formula, symmetry, system, theory, remark, substitution energy [eV]
Hf5Co2Pt, Fmmm, "substitutional silver impurity at the platinum site, site fraction 1/4", MACE-MPA-0 (machine-learned potential), doubtful, 2.36
orthorhombic perovskite CaZrO3, -, "substitutional hafnium impurity at the calcium site, site fraction 1/8", PET-OMat-S (machine-learned potential), -, 2.50
SrPd2Bi, R-3m, "substitutional phosphorus impurity at the bismuth site, site fraction 1/8", DFT-r2SCAN, -, -0.08
omega-phase Ti, -, "gallium substitutional (11-fold site), site fraction 1/36", DFT-HSE06, doubtful: it includes the strain energy of another functional's geometry, -0.65
epsilon-Fe2N-type W2C, -, "substitutional selenium impurity at the carbon site (site 1 of 2), site fraction 1/9", SOGGA, -, 5.22
Al6P3AsSb2, P3m1, "Si substituting for Al (site 4 of 6), 1 in 18", DFT-PBEsol, doubtful, 1.09
HgZn3Se2Te2, P3m1, "substitutional phosphorus impurity at the selenium site (next to 4 Zn), site fraction 1/8", DFT-r2SCAN, -, 1.32
NiAs-type TiSe, -, "substitutional nickel impurity at the titanium site, site fraction 1/18", DFT-PBEsol, -, 2.27
TiSiC2, P63mc, "Ga substituting for Si, 1 in 8", optB88-vdW, doubtful: it includes the strain energy of another functional's geometry, 2.06
Hg3Zn3SeTe5, Pm, "substitutional cadmium impurity at the mercury site (site 2 of 3), site fraction 1/6", DFT-r2SCAN, -, -0.74
TaW2N3, P3m1, "substitutional oxygen impurity at the nitrogen site (site 3 of 6), site fraction 1/24", DFT-r2SCAN, -, -1.44
Tl2Cu2ZrS4, P-1, "substitutional selenium impurity at the sulfur site (3-fold site), site fraction 1/12", DFT-HSE06, -, 0.22
Ga7P2As5, I-4m2, "substitutional antimony impurity at the arsenic site (site 3 of 3), site fraction 1/10", DFT-r2SCAN, -, 0.76
Ag3VS3Se, R3m, "substitutional magnesium impurity at the silver site, site fraction 1/12", SevenNet-0 (machine-learned potential), -, -2.22
BaAu2Sn, R-3m, "Zn substituting for Au, 1 in 16", PET-OMAD-S (machine-learned potential), -, 0.42
Re3As7, Im-3m, "substitutional germanium impurity at the arsenic site (next to 1 As and 3 Re), site fraction 1/28", DFT (LDA), doubtful: it includes the strain energy of another functional's geometry, -0.62
HP2-SiS2, P2_1/c, "substitutional chromium impurity at the silicon site (site 2 of 3), site fraction 1/12", MACE-MPA-0+D3(BJ) (machine-learned potential), -, 1.10
Zn2SSe, Cm, "substitutional chlorine impurity at the sulfur site (site 1 of 3), site fraction 1/9", DFT-r2SCAN, doubtful, 1.80
NbIr3, Pm-3m, "Cu substituting for Nb, 1 in 8", DFT-HSE06, -, 3.77
Y3ScO6, Cmc2_1, "substitutional aluminum impurity at the scandium site, site fraction 1/4", DFT-PBEsol, doubtful: two programs disagree under PBEsol, 1.31
cubic BaSi2, -, "substitutional bismuth impurity at the silicon site, site fraction 1/32", WC, doubtful: it includes the strain energy of another functional's geometry, 0.63
Ga2GeO5, Pnnm, "substitutional tantalum impurity at the germanium site, site fraction 1/4", DFT (LDA), doubtful: it includes the strain energy of another functional's geometry, -1.89
zeta′-Au5Sn, -, "substitutional iron impurity at the gold site (next to 9 Au and 3 Sn), site fraction 1/20", DFT-r2SCAN, -, 0.65
ScAgZn2, Fm-3m, "substitutional lanthanum impurity at the scandium site, site fraction 1/8", DFT-HSE06, doubtful: it includes the strain energy of another functional's geometry, 0.47